Crystal  Case  Functional  Remark  Result
the gas-phase dissociation Cr(PF3)3⁺ → Cr(PF3)2⁺ + PF3  -  ωB97M-V//ωB97X-D3(BJ)  not checked against measurements  dissociation energy at 0 K 0.59 eV
gaseous Mo(NH2)  name: amidomolybdenum  PBE0-D3(BJ)//ωB97X-D3(BJ)  not checked against measurements  anion vertical detachment energy 0.40 eV
CH2CHCCH adsorbed on Al-terminated θ-CuAl2(001)  -  detailed balance with unit sticking on rev-vdW-DF2  this method missed its lab check on binding energies  log10 of the desorption rate constant in s⁻¹ (200 °C) -8.9; log10 of the desorption rate constant in s⁻¹ (300 °C) -4.0; log10 of the desorption rate constant in s⁻¹ (400 °C) -0.6
Mo on Ti's site in amorphous TiB2  mean over sites  r²SCAN  a learned potential made the glass  Bader charge of Mo 0.68 e; Bader volume of Mo 14.1 Å³; magnetic moment of Mo 0.0 μB; distance from Mo to its nearest atom 2.24 Å
polar orthorhombic (Pca21) HfO2 with La on 3.12% of the cation sites, Gd on 3.12% of the cation sites and compensating vacancies on 1.56% of the O sites  stress-free, one quasi-random Hf30LaGdO63 cell, uniform polarization reversal with the polar and spacer layers swapping roles  GGA-PBEsol  not checked against measurements  energy of the reversed state relative to the start, with the dopants left in place 17.8 meV per formula unit; spontaneous polarization (half the charge switched along c) 48.5 μC/cm²
Si-substituted Pbca HfO<sub>2</sub> (antipolar orthorhombic), Si/(all cations) = 6.25%  lattice-matched to the polar phase's (111) plane under 0% biaxial strain, own minimum-energy orientation, cation disorder from a single Hf<sub>30</sub>Si<sub>2</sub>O<sub>64</sub> SQS  r²SCAN+rVV10  -  volume per cation site 32.65 Å³; mean in-plane stress (positive if tensile) 1.9 GPa
amorphous-phase InGaZnO<sub>4</sub>  Zn atom (bonded to 4 O; 3.51 Å from the defect) at an O vacancy holding two H (charge 0; as two H on metals; the missing O was bonded to 2 Ga and 1 Zn; nearest metals Ga at 1.9 Å, Zn at 2.1 Å, Ga at 2.5 Å, Ga at 3.1 Å and Zn at 3.4 Å)  LAK on r²SCAN geometries  such values missed their lab check; a learned potential made the glass  quadrupole coupling C_Q of ⁶⁷Zn -19.0 MHz
the reaction cyclo[C(CH2CH3)CH2CH2CH2CH2]* → cyclo[C(CH2CH3)CH2CH2CH2CH]* + H* on Ni/Si-terminated NiSi(111)  -  r²SCAN+rVV10//rev-vdW-DF2  not checked against measurements  reaction energy (each species adsorbed separately) -0.50 eV